* Na<sub>3</sub>Ba<sub>7</sub>Pt<sub>2</sub> (space group Cmmm, orthorhombic): DFT (r2SCAN) hyperbolic window width 0.00 eV, mean imaginary part of the interband dielectric function from 800 to 2500 nm 23
* ScCu<sub>2</sub>Zn<sub>2</sub>Ga<sub>2</sub> (space group C2/m, monoclinic): DFT (r2SCAN) hyperbolic window width 0.00 eV, mean imaginary part of the interband dielectric function from 800 to 2500 nm 38
* La2Pt3AuZn4 (space group P-4m2): DFT (r2SCAN) hyperbolic window width 0.00 eV, mean imaginary part of the interband dielectric function from 800 to 2500 nm 39
* ScGa (space group I4<sub>1</sub>/amd, tetragonal): DFT (r2SCAN) hyperbolic window width 0.00 eV, mean imaginary part of the interband dielectric function from 800 to 2500 nm 28